Computed values

Within r2SCAN, Zr4CdGa in No. 97 (+2% uniaxial strain parallel to [110]) is found to have a lowest optical phonon frequency at Γ (imaginary shown as negative) of 92.10 cm^-1. ordered Sr0.5Ca0.5O in No. 141 was studied in r2SCAN, where its total (electronic + ionic) dielectric constant equals 20.1. Within r2SCAN+D3(BJ), InSbS3 in No. 36 (+1.2% uniaxial strain parallel to [010]) is found to have a theoretical minimum vertical band gap of 1.428 eV. Within r2SCAN, Mg6Pd2Al in No. 164 is found to have a N(E) within ~0.2 eV of EF of 0.258 states/eV per atom. Within LDA, Hf2RhNi in No. 123 is found to have a N(E) within ~0.2 eV of EF of 0.971 states/eV per atom. Within r2SCAN, ordered Ga0.25In0.75As in No. 10 (pressurized to 1.5 GPa) is found to have an a of 6.657 Å, a b-axis length of 3.884 Å, a unit cell dimension c of 6.755 Å, a density of 6.788 g/cm3, a ⟨dNN⟩ of 2.742 Å and a distance from gallium to the closest atom in its first coordination shell of 2.702 Å. Within AK13, NaLiGeF6 in P312 is found to have an average high-frequency dielectric constant of 1.786, a static refractive index n(0) averaged over directions of 1.336 and a Δn (ne − no) of -0.022. Within r2SCAN+SOC, Ti4IrZn3 in No. 123 is found to have a N(E) within ~0.2 eV of EF of 0.723 states/eV per atom.